DFT results

r²SCAN+rVV10 run on Co2Ga2Se5 (P-3m1, No. 164), at a pressure of 1.5 GPa (remark: doubtful) finished: DOS within ~0.2 eV of EF = 0.201 states/eV per atom
v2-sregTM run on WC-type TeZr, +3% strain along the [1-100] axis, no transverse cell relaxation (remark: doubtful: the average over energy may be far from the value at the Fermi level itself, and can even change the other way) finished: DOS within ~0.2 eV of EF = 0.165 states/eV per atom
AM05+SOC run on Al3Ti (Fm-3m, No. 225) finished: DOS within ~0.2 eV of EF = 1.054 states/eV per atom
AM05 run on CoRu8 (I4/mmm, No. 139) finished: DOS within ~0.2 eV of EF = 1.109 states/eV per atom
r²SCAN+rVV10 run on CuGaY (C2/m, No. 12), cell parameters taken from YAgGa finished: DOS within ~0.2 eV of EF = 0.467 states/eV per atom
BEEF-vdW run on RhRu7 (Fm-3m, No. 225) finished: DOS within ~0.2 eV of EF = 1.101 states/eV per atom
HSE06 run on AsCa2PPbSn (P4mm, No. 99), biaxially strained by +3% in the (001) plane, cell otherwise fixed finished: DOS within ~0.2 eV of EF = 0.223 states/eV per atom, energy relative to the unstrained structure = 17.91 meV atom⁻¹, mean in-plane stress σ∥ (positive = tensile) = 3.186 GPa
rev-vdW-DF2 run on HfNbSe6Zr (R3, No. 146) finished: DOS within ~0.2 eV of EF = 0.469 states/eV per atom